Simulation summary

[DD-r²SCANH] Cd3GeS3Te [Amm2], -3% biaxial strain in the (001) plane: calculated band gap = 1.65 eV
[HSE] tetragonal Sr₂CrTaO₆ [P4/mbm, #127], collinear AFM, moments changing sign from one (100) plane to the next: calculated band gap = 2.12 eV
[HSE] RbMg4Bi3 [P4/mmm]: calculated band gap = 1.03 eV
[B1WC] monoclinic Ag₂SiS₃ [Cc, #9]: calculated band gap = 2.39 eV
[HSE] tetragonal RuRhCo₂Al₄ [I4/mmm, #139], under biaxial strain of +1.5% in the (001) plane: calculated band gap = 0.00 eV
[HSE] rhombohedral CsCuF₆ [R3̄, #148] (remark: doubtful: the cell may not be fully relaxed): calculated band gap = 2.90 eV
[SCAN] monoclinic Sc₃CuAu [P2/m, #10]: calculated band gap = 0.00 eV
[r²SCAN+D4] monoclinic C₇H₁₂Cl₆N₆O₆ [C2, #5], at 3 GPa: calculated band gap = 4.15 eV
[HSE] monoclinic Bi₂Si₂O₇ [C2/m, #12], under biaxial strain of +0.5% in the (001) plane: calculated band gap = 3.45 eV
[LDA] hexagonal CaMgGe [P6̄2m, #189]: calculated band gap = 0.00 eV
[vdW-DF-cx] Rb5CuBiP [R3m]: calculated band gap = 0.35 eV
[GGA-PBEsol] tetragonal Sr₂Mo₂NO₅ [P4/mmm, #123]: calculated band gap = 0.00 eV